We ran DFT-r2SCAN on Th2SnO2 (I4/mmm) and found that its shear modulus is 45.1 GPa and its Young's modulus is 119 GPa.
When TiRuO4 (Cc) is calculated with r2SCAN+U, the shear modulus is 103 GPa and the Young's modulus is 271 GPa.